La3Fe4Si2B2I in I-4m2
functional: r²SCAN
remark: the magnetic order is undecided
maximum local magnetic moment: 1.83 Bohr magnetons
spontaneous magnetization: 0.36 T
abs((N_↑ − N_↓)/(N_↑ + N_↓)) at EF: 45 %
E(lowest non-FM order) − E(FM): 0.0 meV per magnetic atom

Sc2HfN in R-3m
functional: r²SCAN
remark: the magnetic order is undecided
maximum local magnetic moment: 0.40 Bohr magnetons
spontaneous magnetization: 0.00 T
abs((N_↑ − N_↓)/(N_↑ + N_↓)) at EF: 0.00 %
E(lowest non-FM order) − E(FM): -2 meV per magnetic atom

K3Gd3O5NH in Cm
functional: r²SCAN
remark: the magnetic order is undecided
maximum local magnetic moment: 6.86 Bohr magnetons
spontaneous magnetization: 0.40 T
E(lowest non-FM order) − E(FM): -4 meV per magnetic atom

Ba2Ir3O9 in P-62c
functional: r²SCAN
remark: the magnetic order is undecided
maximum local magnetic moment: 0.49 Bohr magnetons
spontaneous magnetization: 0.05 T

KNiO2 in I-42d
functional: r2SCAN+U
maximum local magnetic moment: 1.81 Bohr magnetons
spontaneous magnetization: 0.00 T
E(lowest non-FM order) − E(FM): -175 meV per magnetic atom

double perovskite LiBa2OsO6
functional: r²SCAN
maximum local magnetic moment: 0.45 Bohr magnetons
spontaneous magnetization: 0.09 T
E(lowest non-FM order) − E(FM): 12 meV per magnetic atom

Sc2CuSi in P2_1/m
functional: r2SCAN+rVV10
maximum local magnetic moment: 0.20 Bohr magnetons
spontaneous magnetization: 0.13 T
abs((N_↑ − N_↓)/(N_↑ + N_↓)) at EF: 37 %
E(lowest non-FM order) − E(FM): 11 meV per magnetic atom

Mn2CoNi in Fm-3m
functional: r²SCAN
maximum local magnetic moment: 3.42 Bohr magnetons
spontaneous magnetization: 2.20 T
abs((N_↑ − N_↓)/(N_↑ + N_↓)) at EF: 74 %
E(lowest non-FM order) − E(FM): 165 meV per magnetic atom

MgCr3N4 in P2_1/m
functional: r²SCAN
maximum local magnetic moment: 2.31 Bohr magnetons
spontaneous magnetization: 0.00 T
abs((N_↑ − N_↓)/(N_↑ + N_↓)) at EF: 0.00 %
E(lowest non-FM order) − E(FM): -125 meV per magnetic atom

Mn7C3 in Pnma
functional: r²SCAN
maximum local magnetic moment: 3.10 Bohr magnetons
spontaneous magnetization: 0.00 T
abs((N_↑ − N_↓)/(N_↑ + N_↓)) at EF: 0.00 %

MnFeGe in P-3m1
functional: r²SCAN
maximum local magnetic moment: 3.74 Bohr magnetons
spontaneous magnetization: 0.50 T
abs((N_↑ − N_↓)/(N_↑ + N_↓)) at EF: 23 %
E(lowest non-FM order) − E(FM): -26 meV per magnetic atom

cupric chromate in P-1
functional: r2SCAN+U+rVV10
remark: the magnetic order is undecided
maximum local magnetic moment: 0.71 Bohr magnetons
spontaneous magnetization: 0.05 T
E(lowest non-FM order) − E(FM): -2 meV per magnetic atom

TlRh3O6 in Cmmm
functional: r²SCAN
remark: the magnetic order is undecided
maximum local magnetic moment: 0.59 Bohr magnetons
spontaneous magnetization: 0.00 T
abs((N_↑ − N_↓)/(N_↑ + N_↓)) at EF: 0.00 %
E(lowest non-FM order) − E(FM): -1 meV per magnetic atom

Fe8AuAl in R3m
functional: r²SCAN
maximum local magnetic moment: 2.92 Bohr magnetons
spontaneous magnetization: 1.98 T
abs((N_↑ − N_↓)/(N_↑ + N_↓)) at EF: 37 %
E(lowest non-FM order) − E(FM): 19 meV per magnetic atom

LiCrSiO4 in Imma
functional: r2SCAN+U
maximum local magnetic moment: 2.42 Bohr magnetons
spontaneous magnetization: 0.00 T
E(lowest non-FM order) − E(FM): -15.8 meV per magnetic atom

W8Fe2Al in Cmmm
functional: r²SCAN
remark: the magnetic order is undecided
maximum local magnetic moment: 2.93 Bohr magnetons
spontaneous magnetization: 0.00 T
abs((N_↑ − N_↓)/(N_↑ + N_↓)) at EF: 0.00 %
E(lowest non-FM order) − E(FM): -1 meV per magnetic atom

tetrahedrite-type Cu12Sb4Se13
functional: r²SCAN
remark: the magnetic order is undecided
maximum local magnetic moment: 0.14 Bohr magnetons
spontaneous magnetization: 0.03 T
abs((N_↑ − N_↓)/(N_↑ + N_↓)) at EF: 47 %
E(lowest non-FM order) − E(FM): 4 meV per magnetic atom

Cu2WMoO8 in P1
functional: r²SCAN
maximum local magnetic moment: 0.67 Bohr magnetons
spontaneous magnetization: 0.00 T
E(lowest non-FM order) − E(FM): -18 meV per magnetic atom

ZrTc4Ge2 in R-3m
functional: r²SCAN
remark: the magnetic order is undecided
maximum local magnetic moment: 0.75 Bohr magnetons
spontaneous magnetization: 0.14 T
abs((N_↑ − N_↓)/(N_↑ + N_↓)) at EF: 27 %
E(lowest non-FM order) − E(FM): 3 meV per magnetic atom

GaAlCr2O6 in R3
functional: HSE06
maximum local magnetic moment: 2.48 Bohr magnetons
spontaneous magnetization: 0.75 T
E(lowest non-FM order) − E(FM): 5 meV per magnetic atom

TlNi15CrSi7O32 in R3m
functional: r2SCAN+U
remark: the magnetic order is undecided
maximum local magnetic moment: 2.48 Bohr magnetons
spontaneous magnetization: 0.02 T
E(lowest non-FM order) − E(FM): -1 meV per magnetic atom

Cs3In2B4N4 in P3m1
functional: r2SCAN+rVV10
maximum local magnetic moment: 0.07 Bohr magnetons
spontaneous magnetization: 0.00 T
abs((N_↑ − N_↓)/(N_↑ + N_↓)) at EF: 6 %
E(lowest non-FM order) − E(FM): 11 meV per magnetic atom

Mn3Ni3Al2 in R3m
functional: r²SCAN
remark: the magnetic order is undecided
maximum local magnetic moment: 3.68 Bohr magnetons
spontaneous magnetization: 0.65 T
abs((N_↑ − N_↓)/(N_↑ + N_↓)) at EF: 28 %
E(lowest non-FM order) − E(FM): -53 meV per magnetic atom

Ca6PtGa2 in P-62m
functional: r²SCAN
remark: the magnetic order is undecided
maximum local magnetic moment: 0.03 Bohr magnetons
spontaneous magnetization: 0.03 T
abs((N_↑ − N_↓)/(N_↑ + N_↓)) at EF: 32 %